Computed values

Task: estimate the vdW-DF3-opt2 result for tetragonal Ba8Zr3TiSe2S14 [P4mm, #99].
Answer: ρ 4.37 g/cc and energy relative to competing phases 29 meV per atom

Q: What does r2SCAN+rVV10 give for orthorhombic Ta3Pd6Hg2 [Immm, #71]?
A: The ρ is 14.21 g/cc, the energy relative to competing phases is 22 meV per atom, the atomisation energy per atom is 5.19 eV/atom and the DOS(E_F) is 0.51 per eV per atom.